Calculated properties

- a single Cr adatom at a B step (with a triangular microfacet) of Ru(0001): r²SCAN+rVV10 (remark: this method missed its lab check on barriers; the program warned about an electronic state; functionals disagree on its spin; the slab's magnetism may be an artefact) hopping barrier along the step's foot 0.228 eV, barrier for descending the step by a hop, from its upper edge 0.567 eV
- single Bi adatom at a close-packed step of Ta(110): r²SCAN+rVV10 (remark: this method missed its lab check on barriers; the slab's magnetism may be an artefact) hopping barrier along the step's foot 0.532 eV
- isolated Mg adatom at the B-type step (triangular microfacet) on Zn(0001): DFT (PBEsol) (remark: the same calculation in r2SCAN+rVV10 missed its lab check on barriers) hopping barrier along the step's foot 0.166 eV, barrier for descending the step by a hop, from its upper edge 0.068 eV, barrier for descending the step by exchange, from its upper edge 0.009 eV
- single Mo adatom at an A step (with a square microfacet) of fcc Co(111): r²SCAN+rVV10 (remark: this method missed its lab check on barriers; the adatom is metastable, as it's lower once it enters or rearranges the surface; functionals disagree on its spin) hopping barrier along the step's foot 0.235 eV, barrier for descending the step by a hop, from its upper edge 0.628 eV, barrier for descending the step by exchange, from its upper edge 0.211 eV
- single W adatom at a close-packed step of Al(100): DFT (PBEsol) (remark: the same calculation in r2SCAN+rVV10 missed its lab check on barriers; the adatom is metastable, as it's lower once it enters or rearranges the surface; it may sink or react before it hops) hopping barrier along the step's foot 0.449 eV